Calculated properties

Calculations on a Ge1 O4 Zr1(100) slab (space group No. 65) (9.9 Å film) with PBEsol yield an ionization potential of 7.56 eV.
With r2SCAN, we obtain for a sheet of Bi5 Sb1 Se6 Te3 (remark: doubtful) an ionization potential of 5.58 eV.
With LDA, we obtain for a Hf1 O4 Sn1(010) slab (space group No. 30) (9.8 Å film) an ionization potential of 7.92 eV.
Calculations on a sheet of Br2 Cu1 Li1 (space group No. 115) (2 layers) with PBE+D3(BJ)+SOC yield an ionization potential of 5.42 eV.
With PBEsol, we obtain for a 4H-SiC(10-10) slab (10.7 Å film, hydrogen-capped) an ionization potential of 4.98 eV.
Calculations on a Mg3 O4 Zn1(010) slab (space group No. 12) (7.5 Å film) with PBEsol+D3(BJ) yield an ionization potential of 4.33 eV.
With HSE06@PBE, we obtain for a Li1 S2 Y1(11-20) slab (space group No. 166) (7.7 Å film) an ionization potential of 5.69 eV.
Calculations on a Cd1 Pb3 Te4(100) slab (space group No. 12) (21.9 Å film) with HSE06@PBE yield an ionization potential of 4.35 eV.